Computed values

low-density a-InGaZnO$_4$ (ρ = 4.75 g/cm³), O atom (bonded to 1 Ga and 2 Zn; 3.61 Å from the defect) at an O vacancy holding one H (charge +1; as H on metal; the missing O was bonded to 1 In and 2 Ga; nearest metals In at 2.0 Å, Ga at 2.7 Å, Ga at 2.9 Å, Zn at 3.2 Å and Zn at 3.3 Å) by DFT (r2SCAN) (remark: such values missed their lab check; a learned potential made the glass; includes a lasting rearrangement of the glass) -> ¹⁷O QCC (C_Q) 5.31 MHz, asymmetry η$_Q$ of the quadrupole coupling tensor 0.18